Simulation summary

At the ωB97M-V//PBE0-D3(BJ) level, the gas-phase reaction Pt(CO)3(PEt3) → Pt(CO)3 + PEt3 (remark: not checked against measurements) shows a bond strength as the dissociation enthalpy at T = 298 K of 119.1 kJ mol⁻¹, a ΔG_rxn at 298 K and 1 bar of 66 kJ mol⁻¹, a ΔG_rxn at 500 K and 1 bar of 27 kJ mol⁻¹ and a ΔG_rxn at 700 K and 1 bar of -12 kJ mol⁻¹.

At the CCSD(T)//PBE0-D3(BJ) level, the gas-phase reaction AsMe2(NiPr2) → AsMe2 + NiPr2 (remark: not checked against measurements) shows a bond strength as the dissociation enthalpy at T = 298 K of 233.4 kJ mol⁻¹.

At the r²SCAN-D4//PBE0-D3(BJ) level, the gas-phase reaction InEt2 → InEt + Et (remark: not checked against measurements) shows a bond strength as the dissociation enthalpy at T = 298 K of 90.7 kJ mol⁻¹.

According to ωB97M-V//PBE0-D3(BJ), the gas-phase reaction TaF3(OH)2 → TaF3(OH) + OH (remark: not checked against measurements) has a bond strength as the dissociation enthalpy at T = 298 K of 475.7 kJ mol⁻¹, a ΔG_rxn at 298 K and 1 bar of 427 kJ mol⁻¹, a ΔG_rxn at 500 K and 1 bar of 394 kJ mol⁻¹ and a ΔG_rxn at 700 K and 1 bar of 361 kJ mol⁻¹.

At the CCSD(T)//PBE0-D3(BJ) level, the gas-phase reaction Ir(acac)(chd) → Ir(chd) + acac (acac: acetylacetonato, chd: 1,3-cyclohexadiene) (remark: not checked against measurements) shows a bond strength as the dissociation enthalpy at T = 298 K of 496.1 kJ mol⁻¹.

According to PBE0-D3(BJ), the gas-phase reaction AlMe2(OtBu) → AlMe2 + OtBu (remark: not checked against measurements) has a bond strength as the dissociation enthalpy at T = 298 K of 466.2 kJ mol⁻¹ and a ΔS_rxn at 298 K and 1 bar of 173 J/(mol K).

At the r²SCAN-D4//PBE0-D3(BJ) level, the gas-phase reaction SnMe3(nBu) → SnMe3 + nBu shows a bond strength as the dissociation enthalpy at T = 298 K of 247.5 kJ mol⁻¹.

According to r²SCAN-D4//PBE0-D3(BJ), the gas-phase reaction TiEt(OMe)3 → Ti(OMe)3 + Et has a bond strength as the dissociation enthalpy at T = 298 K of 220.1 kJ mol⁻¹.

At the ωB97M-V//PBE0-D3(BJ) level, the gas-phase reaction SiMe3(NEt2) → SiMe2(NEt2) + Me shows a bond strength as the dissociation enthalpy at T = 298 K of 387.9 kJ mol⁻¹, a ΔG_rxn at 298 K and 1 bar of 339 kJ mol⁻¹, a ΔG_rxn at 500 K and 1 bar of 305 kJ mol⁻¹ and a ΔG_rxn at 700 K and 1 bar of 271 kJ mol⁻¹.

According to ωB97M-V//PBE0-D3(BJ), the gas-phase reaction Ru(CO)4(PMe3) → Ru(CO)4 + PMe3 (remark: this method missed its lab check) has a bond strength as the dissociation enthalpy at T = 298 K of 184.4 kJ mol⁻¹, a ΔG_rxn at 298 K and 1 bar of 130 kJ mol⁻¹, a ΔG_rxn at 500 K and 1 bar of 90 kJ mol⁻¹ and a ΔG_rxn at 700 K and 1 bar of 51 kJ mol⁻¹.

According to r²SCAN-D4//PBE0-D3(BJ), the gas-phase reaction TeH(NEt2) → TeH + NEt2 (remark: not checked against measurements; spin-orbit coupling is treated only roughly) has a bond strength as the dissociation enthalpy at T = 298 K of 140.5 kJ mol⁻¹.

According to CCSD(T)//PBE0-D3(BJ), the gas-phase reaction Mn(CF3)(CO)5 → Mn(CF3)(CO)4 + CO has a bond strength as the dissociation enthalpy at T = 298 K of 150.9 kJ mol⁻¹.

According to ωB97M(2)//PBE0-D3(BJ), the gas-phase reaction Ta(iBu)Cl4 → TaCl4 + iBu has a bond strength as the dissociation enthalpy at T = 298 K of 226.1 kJ mol⁻¹.

According to ωB97M-V//PBE0-D3(BJ), the gas-phase reaction CuCl(NMe3) → CuCl + NMe3 (remark: this method missed its lab check; unsure, as CCSD(T) disagrees) has a bond strength as the dissociation enthalpy at T = 298 K of 173.2 kJ mol⁻¹, a ΔG_rxn at 298 K and 1 bar of 128 kJ mol⁻¹, a ΔG_rxn at 500 K and 1 bar of 95 kJ mol⁻¹ and a ΔG_rxn at 700 K and 1 bar of 64 kJ mol⁻¹.

According to r²SCAN-D4//PBE0-D3(BJ), the gas-phase reaction Hf(NH2)(OMe)3 → Hf(NH2)(OMe)2 + OMe (remark: not checked against measurements) has a bond strength as the dissociation enthalpy at T = 298 K of 459.5 kJ mol⁻¹.

At the ωB97M(2)//PBE0-D3(BJ) level, the gas-phase reaction WF6(NH2Me) → WF6 + MeNH2 (remark: this method missed its lab check) shows a bond strength as the dissociation enthalpy at T = 298 K of 63.5 kJ mol⁻¹.

According to ωB97M(2)//PBE0-D3(BJ), the gas-phase reaction SnH3(OiPr) → SnH2(OiPr) + H has a bond strength as the dissociation enthalpy at T = 298 K of 310.5 kJ mol⁻¹.

At the r²SCAN-D4//PBE0-D3(BJ) level, the gas-phase reaction B(NMe2)(OH)2 → B(OH)2 + NMe2 (remark: not checked against measurements) shows a bond strength as the dissociation enthalpy at T = 298 K of 449.8 kJ mol⁻¹.

At the ωB97M-V//PBE0-D3(BJ) level, the gas-phase reaction Cu(NEtMe) → Cu + NEtMe (remark: not checked against measurements) shows a bond strength as the dissociation enthalpy at T = 298 K of 189.0 kJ mol⁻¹, a ΔG_rxn at 298 K and 1 bar of 150 kJ mol⁻¹, a ΔG_rxn at 500 K and 1 bar of 124 kJ mol⁻¹ and a ΔG_rxn at 700 K and 1 bar of 99 kJ mol⁻¹.

At the CCSD(T)//PBE0-D3(BJ) level, the gas-phase reaction Cr(C2Me2)(CO)5 → Cr(CO)5 + butyne (C2Me2: 2-butyne, butyne: 2-butyne) (remark: the program warned about an electronic state) shows a bond strength as the dissociation enthalpy at T = 298 K of 109.7 kJ mol⁻¹.

At the ωB97M(2)//PBE0-D3(BJ) level, the gas-phase reaction SnFCl3 → SnFCl2 + Cl shows a bond strength as the dissociation enthalpy at T = 298 K of 352.8 kJ mol⁻¹.

According to r²SCAN-D4//PBE0-D3(BJ), the gas-phase reaction TaF5(thf) → TaF5 + THF (thf: tetrahydrofuran) (remark: not checked against measurements) has a bond strength as the dissociation enthalpy at T = 298 K of 117.5 kJ mol⁻¹.

At the ωB97M(2)//PBE0-D3(BJ) level, the gas-phase reaction La(iBu)Cl2 → LaCl2 + iBu (remark: not checked against measurements) shows a bond strength as the dissociation enthalpy at T = 298 K of 279.7 kJ mol⁻¹.

According to r²SCAN-D4//PBE0-D3(BJ), the gas-phase reaction ZnH(OMe) → ZnH + OMe (remark: not checked against measurements) has a bond strength as the dissociation enthalpy at T = 298 K of 341.2 kJ mol⁻¹.